free-standing Hf0.5Zr0.5O2 slab (parent phase: antipolar orthorhombic Pbca, orientation: (001), cation layers: 6), (hkl) relative to a 10.0 Å × 5.2 Å × 5.1 Å cell, planes alternately Hf and Zr, adsorbate-free, 1 Sr on Hf sites with 1 V_O per 53 Å² cell, dopants in the first cation layer by one-shot HSE06 on r²SCAN+rVV10 orbitals and geometries (remark: not checked against measurements) -> solution energy E_sol referenced to NaCl-type SrO and monoclinic HfO2 -1.232 eV per Sr